Computed values

crystal & symmetry & theory & result \\
\hline
Ba3LaCuAs4 & P4/mmm & r2SCAN & average volume per atom 32.7 A^3/atom \\
Hf3Ti2Co2Pd13 & P4/mmm & PBEsol & compression modulus 205 GPa \\
LiMoO2 & Fd-3m & r2SCAN+U & G-modulus 35 GPa; Young's modulus 95 GPa \\
Pd6GeSb2 & P-62m & r2SCAN & theoretical energy gap 0.00 eV \\